Calculated properties

| Formula | Space group | System | Theory | Result |
|---|---|---|---|---|
| cubic W<sub>2</sub>HfO<sub>8</sub> | #198 | V<sub>W</sub><sup>0</sup> center | DFT (r2SCAN) | change of the net moment by a vacancy 0.00 μB |
| monoclinic SnSc<sub>4</sub>Te<sub>4</sub> | #12 | - | DFT (r2SCAN) | bulk modulus 45 GPa |
| orthorhombic AgMg<sub>4</sub>Sr | #63 | (0 0 1) facet | DFT (r2SCAN) | surface energy 0.69 J/m² |
| tetragonal Sc<sub>5</sub>CN<sub>4</sub> | #87 | - | DFT (r2SCAN) | volume 11.6 Å³ per atom |